DFT results

HSE gives tetragonal ordered PbZr0.5Ti0.5O3 (P4mm, tetragonal) a calculated widest gap near the Fermi level of 3.655 eV and a calculated gap between filled and empty levels of 3.655 eV. GGA-PBE predicts that Te substituting for Sb in CuAu-ordered Ga2AsSb (P-4m2) (1 in 8) (remark: doubtful) has a substitution energy of 0.06 eV. DFT-LDA predicts that orthorhombic CoNiSi2(110) (Pmm2, orthorhombic) (slab thickness = 6.6 Å) has a net magnetic moment of 0.00 μB per atom. GGA-PBE gives monoclinic ordered Sn0.5Ge0.5O2 (P21/c, monoclinic) (remark: doubtful: it includes the strain energy of another functional's geometry) a formation energy of -1.31 eV per atom.